Calculated properties

Within DFT (PBEsol), Y₃RuSn₃Ge₂ (space group P6̄2m) is found to have a frequency of the lowest Γ-point optical mode (negative values denote imaginary frequencies) of 86.16 cm^-1.

TiAsO₄F (space group C2/m) was studied in SevenNet-0 (machine-learned potential), where its frequency of the lowest Γ-point optical mode (negative values denote imaginary frequencies) equals -40.02 cm^-1.

Sc₄CP₂ (space group I4/mmm) was studied in PET-OMat-S (machine-learned potential), where its frequency of the lowest Γ-point optical mode (negative values denote imaginary frequencies) equals 98.14 cm^-1.

Within DFT (PBEsol), CsHAs2MoO9 (space group P21/c) is found to have a frequency of the lowest Γ-point optical mode (negative values denote imaginary frequencies) of 14.45 cm^-1, a mean electronic dielectric constant ε∞ of 2.988 and a direction-averaged n(0) of 1.729.

zinc tin nitride (space group R3m) was studied in DFT (PBEsol), where its frequency of the lowest Γ-point optical mode (negative values denote imaginary frequencies) equals 91.32 cm^-1.

W5Al (space group C2/m) was studied in PET-OMat-S (machine-learned potential), where its frequency of the lowest Γ-point optical mode (negative values denote imaginary frequencies) equals 113.0 cm^-1.

Within SevenNet-0 (machine-learned potential), ordered PbSnS₁.₅Te₀.₅ (space group Cm) is found to have a frequency of the lowest Γ-point optical mode (negative values denote imaginary frequencies) of -65.36 cm^-1.

BaRu₂SnO₆ (space group P4/mmm) was studied in SevenNet-0 (machine-learned potential), where its frequency of the lowest Γ-point optical mode (negative values denote imaginary frequencies) equals -159.7 cm^-1.

Lu₅N₃O₃ (space group Pmm2) was studied in DFT (PBEsol), where its frequency of the lowest Γ-point optical mode (negative values denote imaginary frequencies) equals 20.91 cm^-1.

GdNiSn₄Ge₂ (space group R3̄m) was studied in MACE-MPA-0 (machine-learned potential), where its frequency of the lowest Γ-point optical mode (negative values denote imaginary frequencies) equals 50.22 cm^-1.

Within PET-MAD-S 1.6 (machine-learned potential), NaCaScF₆ (space group P3) is found to have a frequency of the lowest Γ-point optical mode (negative values denote imaginary frequencies) of 64.05 cm^-1.

Cs₂LiCoF₆ (space group P3̄m1) was studied in DFT (PBEsol), where its frequency of the lowest Γ-point optical mode (negative values denote imaginary frequencies) equals -67.51 cm^-1.

Within PET-MAD-S 1.6 (machine-learned potential), Ti2WAl2 (space group P4/mbm) is found to have a frequency of the lowest Γ-point optical mode (negative values denote imaginary frequencies) of 63.42 cm^-1.

Mo3Al3Co2 (space group Pmm2) was studied in MACE-MPA-0 (machine-learned potential), where its frequency of the lowest Γ-point optical mode (negative values denote imaginary frequencies) equals -81.87 cm^-1.

Cd4HgS4Te (space group Cm) was studied in SevenNet-0+D3(BJ) (machine-learned potential), where its frequency of the lowest Γ-point optical mode (negative values denote imaginary frequencies) equals 25.92 cm^-1.

V₂MoGe (space group Ama2) was studied in SevenNet-0 (machine-learned potential), where its frequency of the lowest Γ-point optical mode (negative values denote imaginary frequencies) equals 114.0 cm^-1.